DFT results

When a nanosheet of SSb₄SeTe₄ is calculated with HSE06, the calculated electronic band gap is 1.16 eV. We ran PBE+D3(BJ) on a nanosheet of SSeTi [P3m1] (2-layer-thick film) and found that its calculated electronic band gap is 0.00 eV. We ran LDA on 2H-tin disulfide [P3̄m1] and found that its calculated electronic band gap is 1.03 eV. When it is measured, the band gap is 2.2 eV (n-type). When the (112̄0) surface of lithium indium telluride [P3m1] (film thickness 9.2 Å) is calculated with PBE+D3(BJ), the calculated electronic band gap is 1.11 eV. In experiments on bulk LiInTe2 (chalcopyrite, I-42d), the band gap is 1.46 eV.